{"formula": "Ta6W5Ga", "sg": "Immm", "xc": "r²SCAN", "mean atoms-in-molecules (AIM) basin volume for Ta [Å^3]": 14.9, "mean atoms-in-molecules (AIM) basin volume for W [Å^3]": 19.1, "mean atoms-in-molecules (AIM) basin volume for Ga [Å^3]": 15.9}
{"formula": "barium zinc oxysulfide (BaZnOS)", "sg": "P3m1", "xc": "r²SCAN", "mean atoms-in-molecules (AIM) basin volume for Ba [Å^3]": 25.8, "mean atoms-in-molecules (AIM) basin volume for Zn [Å^3]": 13.7, "mean atoms-in-molecules (AIM) basin volume for O [Å^3]": 16.4, "mean atoms-in-molecules (AIM) basin volume for S [Å^3]": 29.9}
{"formula": "SrYSn6", "sg": "P4/mmm", "xc": "r²SCAN", "mean atoms-in-molecules (AIM) basin volume for Sr [Å^3]": 18.6, "mean atoms-in-molecules (AIM) basin volume for Y [Å^3]": 17.4, "mean atoms-in-molecules (AIM) basin volume for Sn [Å^3]": 30.1}
{"formula": "SrPd3P", "sg": "Cm", "xc": "r²SCAN", "mean atoms-in-molecules (AIM) basin volume for Sr [Å^3]": 17.7, "mean atoms-in-molecules (AIM) basin volume for Pd [Å^3]": 20.5, "mean atoms-in-molecules (AIM) basin volume for P [Å^3]": 15.5}
{"formula": "BiNi2Sc4Zr", "sg": "I4/mcm", "xc": "r²SCAN", "mean atoms-in-molecules (AIM) basin volume for Sc [Å^3]": 14.2, "mean atoms-in-molecules (AIM) basin volume for Zr [Å^3]": 17.9, "mean atoms-in-molecules (AIM) basin volume for Ni [Å^3]": 24.4, "mean atoms-in-molecules (AIM) basin volume for Bi [Å^3]": 40.7}
{"formula": "GeMg4S6", "sg": "Cc", "xc": "r²SCAN", "mean atoms-in-molecules (AIM) basin volume for Mg [Å^3]": 6.5, "mean atoms-in-molecules (AIM) basin volume for Ge [Å^3]": 11.8, "mean atoms-in-molecules (AIM) basin volume for S [Å^3]": 34.2}
{"formula": "Cl6HfPb", "sg": "P-31c", "xc": "r²SCAN+rVV10", "mean atoms-in-molecules (AIM) basin volume for Pb [Å^3]": 24.4, "mean atoms-in-molecules (AIM) basin volume for Hf [Å^3]": 11.5, "mean atoms-in-molecules (AIM) basin volume for Cl [Å^3]": 32.8}
{"formula": "Hf4Zr5", "sg": "I4/mmm", "xc": "r²SCAN", "mean atoms-in-molecules (AIM) basin volume for Hf [Å^3]": 25.0, "mean atoms-in-molecules (AIM) basin volume for Zr [Å^3]": 21.4}